Q: What does PBE0@PBE give for the (10-10) surface of wurtzite beryllia (space group P63mc) (7.0 Å film)?
A: The IP is 8.78 eV.

Q: What does HSE06 hybrid DFT give for an atomically thin sheet of germanium monotelluride (space group Ibam) (1 layer)?
A: The calculated Eg (direct) is 1.079 eV.

Task: estimate the GGA-PBEsol result for a neutral In-on-Ga antisite in indium gallium nitride In3GaN4 (space group P-43m) (32-atom cell).
Answer: mean outward relaxation of the nearest neighbours around the defect 0.170 Å and largest displacement magnitude among host-lattice atoms 0.170 Å

Q: What does GGA-PBEsol give for TiMoN (space group I41md)?
A: The formation energy is -0.96 eV per atom.

Q: What does DFT-LDA give for Ge2Sb2S5 (space group Cm)?
A: The formation energy is -0.32 eV per atom.

Q: What does SCAN give for Te substituting for Se (site 3 of 3) in a sheet of Hf2SnS3Se3 (1 in 9)?
A: The IP is 6.03 eV.

Task: estimate the GGA-PBEsol result for substitutional Sn on the Li site in intermetallic MnPd2Li (space group Fm-3m) (1 in 8).
Answer: average DOS within approximately ±0.4 eV of the Fermi level 0.358 states/eV per atom, spin polarisation near the Fermi level -20.54 % and largest local magnetic moment (spin contribution) 3.797 Bohr magnetons

Q: What does GGA-PBE give for the aluminum gallium nitride AlGa3N4 (space group P3m1) (remark: doubtful: it includes the strain energy of another functional's geometry)?
A: The energy of mixing ΔE_mix (reference states: AlN and GaN, both in space group P63mc) is 6.702 meV atom⁻¹.